DFT results

Q: What does r2SCAN+rVV10 give for monoclinic InTl2RbCl4 in #10?
A: The size of the In NMR quadrupolar coupling CQ is 4.57 MHz and the maximum indium nuclear quadrupole resonance (NQR) frequency is 0.746 MHz.

Q: What does r2SCAN+rVV10 give for monoclinic C18H8Cl2CuI2N2O2 in #14?
A: The size of the Cu NMR quadrupolar coupling CQ is 15.1 MHz, the maximum copper nuclear quadrupole resonance (NQR) frequency is 8.09 MHz, the main component Vzz of the EFG tensor at O is 12.2 ×10²¹ V/m², the EFG asymmetry parameter η at the O site is 0.18, the size of the O NMR quadrupolar coupling CQ is 7.56 MHz and the maximum oxygen nuclear quadrupole resonance (NQR) frequency is 2.25 MHz.